Computed values

AgTeF<sub>6</sub>(001) (Fm-3m), 8.6 Å film | r²SCAN+SOC | electron work function 6.55 eV
MoReSe<sub>4</sub> (Pmmn), 2D slab, 1 layer | LDA | electron work function 4.53 eV